crystal  space group  system  method  quadrupole coupling constant CQ(²⁷Al) [MHz]  ηQ  Voronoi spin population of the atom [electrons]  PAW-sphere s spin population of the atom [electrons]  PAW-sphere p spin population of the atom [electrons]  d-orbital spin population in the atom's PAW sphere [electrons]
wurtzite aluminum nitride  P6_3mc  boron–nitrogen complex (B_Al–N_i), charge +2, spin 1/2, about Cs symmetry, nucleus: Al with 4 N at 1.85 to 2.09 Å, 2.98 Å from the atom with the most spin, mean of 2 alike  HSE06  13.2  0.26  0.021  0.003  0.009  0.003